AM05 predicts that triclinic Hg2 Mg1 S6 Zn3 (space group P1, triclinic) has a hole mass (harmonic mean over directions) of 0.399 m_e.
r2SCAN predicts that CuZnF5 (space group C2/m) has a magnetic moment of 0.2 μB per atom.